Simulation summary

rutile tin dioxide, Sn-site Mg, charge 0, spin 1, about C2v symmetry, nucleus: Sn with 6 O at 2.01 to 2.08 Å, 4.68 Å from the atom with the most spin, mean of 2 alike by HSE06 (remark: the isotropic part lacks core polarization) -> isotropic ¹¹⁹Sn hyperfine coupling a 7.96 MHz, axial ¹¹⁹Sn hyperfine coupling b (A∥ = a + 2b) 0.13 MHz